Calculated properties

(010) Hf4CN surface (space group Cmmm, #65), d_slab = 3.8 Å by GGA-PBEsol => specific surface energy 2.34 J/m²
(10-10) CdS surface (space group P63/mmc, #194), d_slab = 9.9 Å by GGA-PBEsol => CBM depth below vacuum 5.02 eV; vs experiment: CdS (P63mc): electron affinity = 4.5 eV (approximate value)